Q: What does r2SCAN give for nickel telluride (Ni3Te2) (Ibam)?
A: The formation energy is -0.10 eV/atom.